Calculated properties

We ran r2SCAN-D4/SMD//B3LYP-D4 on aqueous Si–C hydrolysis by H2O in SiC or SiCO modeled as a Si(CH2SiH3)2(OH)-CH2SiH3 cluster (direct pathway with no adduct intermediate, in pure water, 3 extra water molecules treated explicitly) (remark: this method missed its lab check) and found that its Gibbs energy of the reactant complex relative to the separated reactants (25 °C) is 8.8 kJ/mol, its Gibbs energy of the transition state relative to the separated reactants (Si-O forms, Si-C breaks and H transfer, 25 °C) is 170.9 kJ/mol and its Gibbs energy of the product complex relative to the separated reactants (25 °C) is -78.3 kJ/mol.

We ran r2SCAN+rVV10 on zb-AlN:Mg,Si with Mg on 4.17% and Si on 4.17% of cation sites (unstressed, disorder represented by a single Al44Mg2Si2N48 quasirandom cell) (remark: not checked against measurements) and found that its energy relative to the wurtzite phase is 56.1 meV per formula unit.

When Ge-H cleavage in Ge(GeH3)F2-H by F⁻ (Ge cluster model, aqueous) (associative pathway, 3 additional explicit waters, etchant concentration 1 mol/L) is calculated with ωB97M-V/SMD//B3LYP-D4 (remark: this method missed its lab check; the change with temperature is unreliable; ωB97M-V's barriers for Ge and SiGe are far above those from measured etch rates), the Gibbs energy barrier at 80 °C (largest rise from the reactants or any minimum reached first) is 154.9 kJ/mol and the log10 of the Eyring rate per bond in s⁻¹ (80 °C, 1 mol/L of etchant) is -10.0.

We ran ωB97X-D3(BJ) on gaseous GeMe3F⁺ (doublet, cation of: fluorotrimethylgermane) and found that its shortest Ge-C distance (center to ligand) is 1.910 Å, its longest Ge-C distance (center to ligand) is 2.289 Å, its Ge-F distance is 1.712 Å, its smallest C-Ge-C angle is 101 degrees, its largest C-Ge-C angle is 130 degrees and its smallest C-Ge-F angle is 94 degrees.

When AlN (wurtzite), Be content 25% and Ti content 25% of cation sites (unstressed, disorder represented by a single Al24Be12Ti12N48 quasirandom cell) is calculated with HSE06 (remark: the same calculation in r2SCAN+rVV10 missed its lab check; linear only in small strains), the electromechanical coupling kt² is 15.9 %.

When the reaction Zr(acac)2* + 2 F* → Zr vacancy + ZrF2(acac)2(g) at a top Zr atom (originally bonded to already come out onto the surface, 6.4 Å from its site, and has 6 F) on fluorinated monoclinic ZrO2(-111), with 18.0 F per nm² (in a rebuilt form of the surface, 1.33 nm² cell) is calculated with RPBE//r2SCAN+rVV10 (remark: not checked against measurements; crowded by its periodic images; includes a rearrangement of the surface; the surface has many rebuilt forms, and lower ones may exist; the surface is metastable, as it has a lower form), the desorption energy of the etch product is 0.54 eV.

We ran DD-PBE0 on HSE06 geometries on the P_Si–C_i complex in 4H-SiC in No. 186 (4H structure, Si h-site, defect charge +1, spin state S = 1, approximate point group Cs) and found that its net spin on all the C atoms is 1.63 electrons, its net spin on all the P atoms is 0.09 electrons and its net spin on all the Si atoms is 0.28 electrons.

When a Zn atom (bonded to 4 O at 1.91 to 2.06 Å) in amorphous In-Zn-O with In:Zn = 1:3 (undefected host, quenched structure no. 1) is calculated with LAK on r2SCAN geometries (remark: such values missed their lab check; a learned potential made the glass), the quadrupole coupling C_Q of ⁶⁷Zn is -21.9 MHz.